crystal	case	method	remark	result
a-In–Ga–Zn–O with cation ratio In:Ga:Zn = 2:1:3	Zn atom (neighbours O at 1.97, 2.02 and 2.04 Å; H at 1.70 Å; nearest metal Zn at 2.99 Å; 1.7 Å from the defect) at two interstitial H from a split H2 (charge 0; as one H on metal and a hydroxyl; the metals nearest to either H are Zn at 1.7 Å, Zn at 1.8 Å, Zn at 2.2 Å, In at 2.6 Å and In at 2.8 Å)	LAK on r2SCAN geometries	such values missed their lab check; a learned potential made the glass	⁶⁷Zn NQCC (C_Q) -8.3 MHz; quadrupolar asymmetry parameter ηQ 0.69
amorphous gallium zinc oxide with an atomic Ga:Zn ratio of 1:2	Zn atom (bonded to 4 O at 1.94 to 2.06 Å), pristine structure from quench run 3	r2SCAN with semicore states	such values missed their lab check; a learned potential made the glass	⁶⁷Zn NQCC (C_Q) 18.7 MHz
a-In–Ga–Zn–O with cation ratio In:Ga:Zn = 2:3:1	Zn atom (neighbours O at 1.96, 2.03, 2.03 and 2.09 Å; nearest metal Zn at 2.71 Å; 3.99 Å from the defect) at an O vacancy (charge +2; the missing O was bonded to 1 In and 2 Ga; nearest metals In at 2.0 Å, Ga at 2.3 Å, Ga at 2.5 Å, Ga at 3.5 Å and Ga at 3.7 Å)	HSE06 on r2SCAN geometries	such values missed their lab check; a learned potential made the glass; includes a lasting rearrangement of the glass	⁶⁷Zn NQCC (C_Q) -18.1 MHz; quadrupolar asymmetry parameter ηQ 0.56
amorphous indium zinc oxide with an atomic In:Zn ratio of 1:5	Zn atom (bonded to 4 O; 2.03 Å from the defect) at an O vacancy (charge +2; the missing O was bonded to 2 In and 2 Zn; nearest metals Zn at 2.0 Å, In at 2.4 Å, Zn at 2.6 Å, In at 2.9 Å and Zn at 3.3 Å)	r2SCAN meta-GGA	such values missed their lab check; a learned potential made the glass	⁶⁷Zn NQCC (C_Q) 24.4 MHz; quadrupolar asymmetry parameter ηQ 0.48
a-In–Ga–Zn–O with cation ratio In:Ga:Zn = 1:2:1	Zn atom (bonded to 5 O; to 4 O without the defect; 3.34 Å from the defect) at interstitial H (charge -1; as H on metal; nearest metals Ga at 1.6 Å, Zn at 2.6 Å, Ga at 2.8 Å, Zn at 2.9 Å and In at 3.0 Å)	LAK on r2SCAN geometries	such values missed their lab check; a learned potential made the glass; usually not the lowest form at this charge; includes a lasting rearrangement of the glass	⁶⁷Zn NQCC (C_Q) 20.1 MHz
a-In–Ga–Zn–O with cation ratio In:Ga:Zn = 1:4:1	Zn atom (bonded to 4 O; to 5 O without the defect; 2.42 Å from the defect) at an O vacancy (charge +2; the missing O was bonded to 2 Ga and 2 Zn; nearest metals Ga at 2.0 Å, Zn at 2.4 Å, Ga at 2.8 Å, Zn at 2.9 Å and Zn at 3.3 Å)	HSE06 on r2SCAN geometries	such values missed their lab check; a learned potential made the glass	⁶⁷Zn NQCC (C_Q) -18.1 MHz
amorphous indium zinc oxide with an atomic In:Zn ratio of 1:2	Zn atom (bonded to 4 O; 3.43 Å from the defect) at an O vacancy holding one H (charge -1; as H on metal; the missing O was bonded to 3 In and 1 Zn; nearest metals In at 2.2 Å, In at 2.2 Å, Zn at 2.3 Å, In at 2.3 Å and In at 3.1 Å)	HSE06 on r2SCAN geometries	such values missed their lab check; a learned potential made the glass; it may ionize in a larger cell; metals trap two of the electrons, and in HSE06 such forms are almost never as stable as charge +1	⁶⁷Zn NQCC (C_Q) -26.8 MHz
amorphous gallium zinc oxide with an atomic Ga:Zn ratio of 2:1	Zn atom (bonded to 4 O; 3.98 Å from the defect) at interstitial H (charge +1; as a hydroxyl; nearest metals Ga at 2.3 Å, Ga at 2.6 Å, Ga at 2.7 Å, Ga at 3.1 Å and Ga at 3.3 Å)	LAK on r2SCAN geometries	such values missed their lab check; a learned potential made the glass; includes a lasting rearrangement of the glass; the sign means little, as η is near 1	⁶⁷Zn NQCC (C_Q) -13.8 MHz
amorphous indium zinc oxide with an atomic In:Zn ratio of 2:1	Zn atom (neighbours O at 1.96, 2.00 and 2.03 Å; H at 1.64 Å; nearest metal Zn at 2.92 Å; 1.64 Å from the defect) at two interstitial H from a split H2 (charge 0; as one H on metal and a hydroxyl; the metals nearest to either H are Zn at 1.6 Å, Zn at 1.7 Å, In at 2.6 Å, Zn at 2.6 Å and In at 2.6 Å)	LAK on r2SCAN geometries	such values missed their lab check; a learned potential made the glass	⁶⁷Zn NQCC (C_Q) -15.8 MHz; quadrupolar asymmetry parameter ηQ 0.43
amorphous In-Zn oxide (In:Zn = 5:1)	Zn atom (bonded to 3 O; to 4 O without the defect; 1.93 Å from the defect) at an O vacancy with one H 2.8 Å away (charge -1; as H on metal; the missing O was bonded to 2 In and 1 Zn; the metals nearest to the vacant site are In at 1.8 Å, Zn at 1.9 Å, In at 2.5 Å, Zn at 2.7 Å and In at 3.6 Å)	r2SCAN meta-GGA	such values missed their lab check; a learned potential made the glass; it may ionize in a larger cell; metals trap two of the electrons, and in HSE06 such forms are almost never as stable as charge +1	⁶⁷Zn NQCC (C_Q) 9.2 MHz; quadrupolar asymmetry parameter ηQ 0.56
amorphous gallium zinc oxide with an atomic Ga:Zn ratio of 1:5	Zn atom (neighbours O at 1.87, 1.90 and 2.17 Å; H at 1.62 Å; nearest metal Zn at 2.95 Å; 1.62 Å from the defect) at an O vacancy holding one H (charge +1; as H on metal; the missing O was bonded to 1 Ga and 2 Zn; nearest metals Zn at 1.7 Å, Zn at 1.8 Å, Ga at 2.9 Å, Zn at 3.0 Å and Zn at 3.5 Å)	LAK on r2SCAN geometries	such values missed their lab check; a learned potential made the glass	⁶⁷Zn NQCC (C_Q) 32.7 MHz; quadrupolar asymmetry parameter ηQ 0.43
a-In–Ga–Zn–O with cation ratio In:Ga:Zn = 3:2:1	Zn atom (bonded to 4 O; 3.93 Å from the defect) at interstitial H (charge +1; as a hydroxyl; nearest metals Ga at 2.3 Å, Zn at 2.5 Å, Ga at 2.7 Å, In at 2.7 Å and Ga at 3.0 Å)	HSE06 on r2SCAN geometries	such values missed their lab check; a learned potential made the glass; the sign means little, as η is near 1	⁶⁷Zn NQCC (C_Q) -20.7 MHz